r2SCAN run on ZrNb₇ (P4/mmm), (110) facet finished: E_vac − E_F = 4.48 eV